Calculations on Sb on Zr's site in monoclinic ZrO2 [P21/c] (charge +1) with DFT-PBEsol yield a separation between antimony and its 5th closest neighboring oxygen atom of 2.07 Å, a bond-stretching force constant k between Sb and its 5th closest O atom of 6.0 eV/Å², a separation between antimony and its 6th closest neighboring oxygen atom of 2.13 Å, a bond-stretching force constant k between Sb and its 6th closest O atom of 1.7 eV/Å², a separation between antimony and its 7th closest neighboring oxygen atom of 2.35 Å and a bond-stretching force constant k between Sb and its 7th closest O atom of -2.7 eV/Å².